alpha-Ge, complex formed by the hydrogen interstitial and the hydrogen interstitial, at the experimental lattice constant, q = 0, point group Cs by DFT (PBEsol) (remark: the cell may be too small) → hydrogen–hydrogen bond distance in the defect centre (cell of 64 sites, Brillouin zone sampled at one point) 0.787 Å